First-principles data

## RuMn$_{2}$C$_{6}$N$_{6}$ (#162)
HSE06 hybrid DFT results
remark: not the ground state
volume: 14.5 Å³ per atom

## WVNbTi (#216)
MACE-MPA-0 (machine-learned potential) results
volume: 16.0 Å³ per atom